DFT results

the reaction CH4* → CH3* + H* on Ru(10-11) by r2SCAN+rVV10//rev-vdW-DF2 (remark: the same calculation in rev-vdW-DF2 missed its lab check) => forward barrier E$_a$,fwd, referenced to the adsorbed reactant 0.58 eV, transition-state energy relative to the gas-phase reactant 0.31 eV
bare (110) face of tungsten, (cyclopentadienyl)trimethoxohafnium adsorbed on a full inhibitor layer of (dimethylamino)trimethylsilane (bound by SiMe3(NMe2) → SiC5H14N* + ½ H2; 2.0 per nm²), in-plane cell area 1.48 nm² by transition-state theory on r2SCAN+rVV10 (remark: not checked against measurements; with estimated vibrations) => Arrhenius E$_a$ for molecular desorption at 250 °C 0.58 eV, lg(A/s⁻¹) for desorption of the undissociated molecule, T = 250 °C 18.3, log10 of the rate constant for non-dissociative desorption in s⁻¹ at 150 °C 11.4, log10 of the rate constant for non-dissociative desorption in s⁻¹ at 250 °C 12.7
one F atom replacing one O atom in amorphous In-Ga-Zn oxide (In:Ga:Zn atomic ratio 3:1:1), mean across 4 sites, defect anion's nearest neighbours 2 In and 1 Zn, Fermi level at E$_c$, referred to ½F$_2$ and ½O$_2$ by hybrid DFT (HSE06) (remark: a learned potential made the glass; not checked against measurements; some sites trap no further electrons) => formation energy at charge +1 -1.31 eV
CuAl2 [I4/mcm], H-N pair (interstitial H and interstitial N), θ phase structure, 96-site supercell, 2.94 Å apart, sharing no host neighbours, H beside 2 Al, N beside 4 Al by DFT (r2SCAN) => relaxation volume difference ΔΩ$_{rel}$ (pair minus sum of isolated defects) -1.5 Å3, maximum host-atom displacement 0.25 Å, QTAIM atomic charge q(H) -0.93 e, closest H-Al contact 1.69 Å, QTAIM atomic charge q(N) -2.39 e, closest N-Al contact 1.89 Å
polar orthorhombic (Pca21) ZrO2 with uncompensated vacancies on 1.56% of the O sites, (001) film at +2% biaxial strain, Zr32O63 cell by DFT (PBEsol) (remark: not checked against measurements) => lattice constant a 5.360 Å, lattice parameter b 5.152 Å, cell length c 4.999 Å
F at the Σ = 9 (221)[1$\bar{1}$0] symmetric tilt grain boundary in fcc Rh, substitutional at Rh site, 4.62 solute atoms/nm² by LAK + Landauer transport (remark: the same calculation in r2SCAN missed its lab check on pure metals' clean boundaries; the solute changed the boundary's structure; may not be converged) => change in specific resistance relative to the clean grain boundary 0.181 fΩ m², area-normalized resistance 0.577 fΩ m², 1 − T̄ (T̄ = mean electron transmission probability) 56.8 %, area-normalized Landauer conductance 0.9841 ×10¹⁵ S/m²
Li and Sc co-doped wurtzite ZnO (8.33% and 8.33% of cation sites, respectively), no applied stress, one SQS realization with cell contents Zn$_{40}$Li$_4$Sc$_4$O$_{48}$ by DFT (LDA) (remark: not checked against measurements) => static dielectric constant perpendicular to c at fixed strain 9.04, static k value along c at fixed strain 11.31
bare Cu(111), WCl5 adsorbed, 0.88 nm² cell by r2SCAN+rVV10 => shortest adsorbate–surface W–Cu distance (W of the adsorbate, Cu of the surface) 2.53 Å, shortest adsorbate–surface Cl–Cu distance (Cl of the adsorbate, Cu of the surface) 2.35 Å, relative lengthening of the molecule's most elongated W-Cl bond upon adsorption 13 %, net Bader charge on the adsorbed molecule -1.04 e
indium gallium zinc oxide (InGaZnO$_4$) [P2/m], O–Mg defect pair ($\mathrm{O_{i}}$–$\mathrm{Mg_{Zn}}$), Ga and Zn ordered in rows, charge +2, atom: In with 6 O at 2.06 to 2.37 Å, 2.3 Å from the defect by HSE06 ΔSCF on r2SCAN geometries (remark: such values missed their lab check, which had only other elements) => indium 3d core-electron binding energy minus its value at the same site in the defect-free lattice 0.93 eV, In 3d binding energy minus its site-averaged value in the defect-free lattice 0.90 eV
gaseous CF3OCF3, name: bis(trifluoromethyl) ether by ωB97M-V//ωB97X-D3(BJ) => vertical IE 14.10 eV, ionization energy (adiabatic) 12.93 eV
bare (110) face of molybdenum, Mo(C6H6)2 adsorbed on a full inhibitor layer of acetylacetone (enol) (bound by Hacac → C5H7O2* + ½ H2; 3.3 per nm²), 1.54 nm² surface unit cell, gas-phase pressure of 10 Pa by transition-state theory on rev-vdW-DF2//r2SCAN+rVV10 (remark: not checked against measurements; a structure isn't fully relaxed; with estimated vibrations) => log10(equilibrium coverage) of the molecularly adsorbed species at 250 °C, as a fraction of sites and with reactions neglected -8.9
Y-doped wurtzite Zn$_{0.67}$Mg$_{0.33}$O with Y on 4.17% of cation sites and charge-compensating vacancies on 2.08% of cation sites, no applied stress, one SQS realization with cell contents Zn$_{29}$Mg$_{16}$Y$_2$O$_{48}$ by r2SCAN+rVV10 => effective coordination number around Zn 4.0, mean Zn bond length 1.972 Å, effective coordination number around Mg 4.0, mean Mg bond length 1.969 Å, effective coordination number around Y 4.3, mean Y bond length 2.172 Å
Ge(001) surface with a 2×1 surface unit cell and H termination, reaction PH3(g) + H* → PH2* + H2(g) (exchange with a surface group; the two bonds swap partners) at a surface Sn atom next to Ge, in-plane supercell area 2.56 nm² by rev-vdW-DF2//r2SCAN+rVV10 (remark: not checked against measurements) => E$_{ads}$ of the unreacted molecule (negative = bound) -0.17 eV, reaction energy from separated reactants to separated products -0.47 eV, reaction energy to the adsorbed product state, referenced to the separated reactants, before desorption -0.51 eV, desorption energy of the volatile product 0.04 eV
process MnCl(CO)(g) + e⁻ → Mn(CO)(g) + Cl⁺(g) + 2e⁻ by r2SCAN-D4//ωB97X-D3(BJ) (remark: not checked against measurements; a ligand is only loosely held, with no true bond) => 0 K thermochemical threshold energy 18.07 eV
Zr-site vacancy in a freestanding monolayer of the 1T polytype of ZrS$_2$ by r2SCAN+rVV10 (remark: depends on the cell's size; not checked against measurements) => E$_{form}$ of the neutral defect relative to bulk hcp Zr 7.70 eV, E^f(q = 0) at the Zr-rich limit 7.70 eV, E^f(q = 0) at the S-rich limit 2.51 eV
polar o-phase (Pca21) HfO$_2$ (011) film with 8 layers of metal ions and vacuum on both sides, c-axis polarization, 3 HCl added to each side of the slab, in-plane cell area 37 Å² by one-shot HSE06 on r2SCAN+rVV10 orbitals and geometries (remark: not checked against measurements; it may have no barrier to the lower form; sensitive to the arrangement of H; only metastable; the k-mesh can miss a band edge) => electron affinity from the bulk CBM at the positive polar surface 2.39 eV, electron affinity from the bulk CBM at the negative polar surface 2.97 eV
an isolated pair of neutral Se and Br atoms, lowest electronic state found, relative to the separate atoms by scalar-relativistic PBE0 (remark: not checked against measurements) => interaction energy at a separation of 1.3 Å 40.05 eV, interaction energy at a separation of 1.4 Å 25.07 eV, interaction energy at a separation of 1.5 Å 15.00 eV, interaction energy at a separation of 1.6 Å 8.306 eV, interaction energy at a separation of 1.8 Å 1.091 eV, interaction energy at a separation of 2 Å -1.716 eV
D019 MoRh$_3$ by r2SCAN + Boltzmann transport (remark: this method missed its lab check) => ρ$_{ph}$ along the a axis at 373 K 25.3 μΩ·cm, electrical resistivity due to phonon scattering at 373 K, current along c 24.8 μΩ·cm, ρ$_{ph}$,avg at 373 K (average over directions) 25.1 μΩ·cm
a-Si$_3$N$_4$ with an areal density of 4.3 per nm² for NH$_2$ and 4.3 per nm² for NH, reaction [C4H11N]* + HfCl4 → [C4H11N]·HfCl4* at a full inhibitor layer of butylamine (bound by BuNH2 → C4H11N*; 1.7 per nm²), 1.16 nm² surface unit cell, gas-phase pressure of 10 Pa by transition-state theory on ωB97M-V//r2SCAN+rVV10 (remark: not checked against measurements; an unconfirmed saddle; its edge-sharing tetrahedra may be unusually reactive; one patch of a glass that a learned potential made; the product can fall back, so it assumes a further step that takes 1 s; the reference layer relaxed to a lower form; the separated products may be too high; the slab has a lower form; with estimated vibrations) => log10 of the site-normalized net reaction rate in s⁻¹ at 150 °C, with competing channels neglected -10.0, log10 of the site-normalized net reaction rate in s⁻¹ at 250 °C, with competing channels neglected -8.1, log10 of the site-normalized net reaction rate in s⁻¹ at 350 °C, with competing channels neglected -6.8
amorphous In-Ga-Zn-O (In:Ga:Zn = 4:2:3), Zn atom (bonded to 4 O; 2.97 Å from the defect) at interstitial H (charge -1; as a hydroxyl; nearest metals Zn at 2.4 Å, Ga at 2.5 Å, Zn at 3.0 Å, In at 3.2 Å and Ga at 3.3 Å) by HSE06 on r2SCAN geometries (remark: such values missed their lab check; a learned potential made the glass; it may ionize in a larger cell; metals trap two of the electrons, and in HSE06 such forms are almost never as stable as charge +1; includes a lasting rearrangement of the glass) => ⁶⁷Zn quadrupolar coupling constant C_Q 31.4 MHz
Ir_5 cluster supported on a MoSe$_2$ monolayer, most stable isomer not lying flat on the surface by r2SCAN+rVV10 => smallest Ir-Ir separation within the cluster 2.41 Å, nearest-neighbour distance to surface Se 2.31 Å, cluster net charge from Bader analysis 0.03 e, net Hirshfeld spin moment of the cluster 2.7 μB, cluster–substrate binding energy excluding the relaxation of the detached cluster (positive = bound) 4.93 eV
LiNbO3-type lithium metatantalate, B interstitial by r2SCAN with HSE06 band edges (remark: a lower state may be missing; such peaks were too low in GaN) => photoluminescence peak energy for radiative recombination of a valence-band hole with the defect in charge state -1 3.98 eV
aqueous In-As scission with H$_2$SO$_4$ as the etching species (In(OH)$_2$(H$_2$O)-AsH$_2$ cluster for InAs), 3 extra explicit H2O, [preassociated etchant] = 1 M, via initial coordination of the entering group to the metal by PBE0-D3(BJ)/SMD//B3LYP-D4 (remark: this method missed its lab check; the change with temperature is unreliable; the metal has fewer neighbors than in many solids, so may react far more easily than its film; the metal may hold too few waters; ωB97M-V's barriers on metals are below measured ones) => log10 of the Eyring rate constant per bond (s⁻¹) at 80 °C and 1 M preassociated etchant -1.2, log10 of the Eyring rate constant per bond (s⁻¹) at 160 °C and 1 M preassociated etchant 1.7
adsorbate-free Ir (111) facet, Cl atom (in Cl3OW; bonded to W) of reacted WOCl4 (split into Cl3OW (on Ir) and Cl (on Ir)), adsorbate coverage of 0.98 per nm² by r2SCAN+rVV10 (remark: other products may be lower) => Cl–W bond length 2.29 Å, height above the topmost non-hydrogen atom of the adsorbate-free surface 4.0 Å